Simulation summary

PBEsol on HSE06 geometries gives a substitutional N impurity at the O site paired with a substitutional N impurity at the O site in α-aluminum(III) oxide [R-3c] (defect charge +1, electron spin 1/2, point symmetry ~C1) a total spin-up minus spin-down population of the Al atoms of 0.09 electrons, a total spin-up minus spin-down population of the N atoms of 0.75 electrons and a total spin-up minus spin-down population of the O atoms of 0.16 electrons.